Calculated properties

r²SCAN-D4//ωB97X-D3(BJ) gives the gas-phase ion-pair formation e⁻ + Ti(NHtBu)(OMe)3 → Ti(NHtBu)(OMe)2⁺ + OCH3⁻ + e⁻ (remark: not checked against measurements) a thermochemical threshold at 0 K of 8.75 eV.
ωB97M-V//ωB97X-D3(BJ) predicts that the gas-phase dissociative ionization e⁻ + Cu(acac)(py) → Cu(acac) + pyridine⁺ + 2 e⁻ (acac: acetylacetonato, py: pyridine) (remark: not checked against measurements) has a thermochemical threshold at 0 K of 10.42 eV.
CCSD(T)//ωB97X-D3(BJ) predicts that the gas-phase dissociative electron attachment e⁻ + MgCp(SMe) → Mg(SMe)⁻ + Cp (remark: not checked against measurements) has a thermochemical threshold at 0 K of 2.22 eV.
CCSD(T)//ωB97X-D3(BJ) predicts that the gas-phase dissociative ionization e⁻ + Hf(NH2)3(NMe2) → Hf(NH2)2(NMe2) + NH2⁺ + 2 e⁻ (remark: not checked against measurements) has a thermochemical threshold at 0 K of 15.66 eV.